Calculated properties

Q: What does DFT-r2SCAN give for RhSbSe in P2$_1$3?
A: The nearest-neighbour bond length d(Rh–Se) is 2.57 Å and the nearest-neighbour bond length d(Rh–Sb) is 2.61 Å.